Simulation summary

When Co5Ni [P4/mmm] is calculated with r2SCAN meta-GGA, the E_f is -0.02 eV/atom.

When AgInI4 [I-4] is calculated with r2SCAN meta-GGA, the electron effective mass is 0.49 m₀.

We ran r2SCAN meta-GGA on Sc6GaN7 [Immm] (remark: without LO-TO splitting) and found that its highest-frequency Γ mode without LO–TO splitting is 681 cm^-1.

We ran RPA@r2SCAN on HfScTi2P2 [P4mm] and found that its E_mix (ref. ScTiP and HfTiP, both P4/nmm) is -4.255 meV atom⁻¹.

We ran GGA-PBEsol on Sr3La3P3TeSe2 [Cm] and found that its hole effective mass mh* harmonically averaged over directions is 0.583 m₀, its polycrystalline shear modulus in the Voigt-Reuss-Hill approximation is 33.90 GPa, its aggregate Young's modulus Y (VRH) is 84.49 GPa, its Γ-point frequency of the computational cell's topmost phonon branch is 255.3 cm^-1, its E_mix (ref. SrLaPSe and SrLaPTe, both R3m) is 8.353 meV atom⁻¹ and its ν (Hill average) is 0.246.

When KNa3C4N4 [Pm] is calculated with r2SCAN meta-GGA, the Γ-point frequency of the computational cell's topmost phonon branch is 2160 cm^-1 and the E_mix (ref. KCN and NaCN, both Pnma) is 3.672 meV atom⁻¹.

We ran SCAN on MgTiCu2 [P4/mmm] and found that its magnetic moment is 0.13 μ_B/atom.

When KInW2O8 [P-3m1] (on the lattice of RbInW2O8) is calculated with optB88-vdW, the calculated VBM–CBM gap is 4.54 eV.

When pyrite-type PtSb2 (-2.25% biaxial strain in the (001) plane) is calculated with mBEEF, the electronic density of states near the Fermi level (within about 0.4 eV) is 0.137 states/eV per atom, the strain energy per atom is 21.19 meV atom⁻¹ and the mean in-plane stress σ∥ (positive = tensile) is -7.115 GPa.

We ran GGA-PBEsol on Pt3Al [Pm-3m] (-2.25% uniaxial strain along [111]) and found that its electronic density of states near the Fermi level (within about 0.2 eV) is 0.641 states/eV per atom, its average vF is 3.895 10⁵ m/s, its strain energy per atom is 7.979 meV atom⁻¹ and its σ_uniaxial (tensile > 0) is -7.872 GPa.

When Mg2Au3Zn3 [Amm2] is calculated with r2SCAN+SOC, the calculated VBM–CBM gap is 0.00 eV.

When InGaAlAs3 [P3m1] (-1.5% uniaxial strain along [0001]) is calculated with GGA-PBEsol, the strain energy per atom is 1.996 meV atom⁻¹ and the σ_uniaxial (tensile > 0) is -1.717 GPa.